RuNi2Pt2Pd (I-4m2, No. 119) by N12 (remark: doubtful) -> heat of formation 0.0 eV/atom
YRhPt2 (P4/mmm) by r2SCAN -> lattice constant a 4.037 Å, lattice parameter c 4.131 Å
Fe2Pd8Sb (100) (C2/m, No. 12), film 20.0 angstroms in thickness by HSE06 -> net spin moment 0.8 μB per atom
Sc2Cu2Sn (Cmmm), (110) surface, 3.9 Å film by HISS (remark: doubtful: it includes the strain energy of another functional's geometry) -> surface formation energy 1.5 J m-2
SrMnTeO6 (P312) by PBEsol -> electron band mass 0.90 m0
CsTlTe (P3m1, No. 156) by HSE06 -> heat of formation -0.7 eV/atom
alpha-TeVO4 (001), film 12.1 angstroms in thickness by r2SCAN -> E_vac − E_CBM 4.4 eV
ZrGaSe (100) (P4/nmm, No. 129), film 7.3 angstroms in thickness by v2-sregTM (remark: doubtful) -> density of states within about 0.2 eV of the Fermi energy 0.490 states/eV per atom
TiV2C2 (Immm, No. 71) by HISS -> density of states within about 0.2 eV of the Fermi energy 0.287 states/eV per atom
Au2Ag12In5 (C2/m), (010) surface, 7.7 Å film by HSE06 -> electron work function 4.3 eV
HfTa3V8 (P3m1, No. 156) by LDA -> density of states within about 0.4 eV of the Fermi energy 1.219 states/eV per atom
Y3O (P6322), neutral Y interstitial, 24-atom cell by r2SCAN -> density of states within about 0.4 eV of the Fermi energy 0.897 states/eV per atom